crystal & case & theory & structural energy difference relative to the P4mm form [meV/atom] \\
\hline
cubic perovskite O3PbTi & optimized from Pm-3m input geometry & DFT (r2SCAN) & 21.34 \\